Simulation summary

missing O atom near the interface of amorphous Al2O3 with amorphous In3GaZn2O8, 2.3 Å from interface 1 in a-In3GaZn2O8, coordinated by 2 Ga and 1 Zn by r²SCAN (remark: one site in one model; shallow levels aren't counted; includes a wider rearrangement of the stack; a lower structure may be missing) -> stable charge state q for any EF in the a-In3GaZn2O8 gap 2 e
O vacancy with 2 added F atoms near the amorphous HfO2/amorphous In3GaZn2O8 interface, depth in a-In3GaZn2O8 = 2.9 Å, relative to interface 1 by HISS (remark: one site in one model; shallow levels aren't counted) -> stable charge state q for any EF in the a-In3GaZn2O8 gap 0.00 e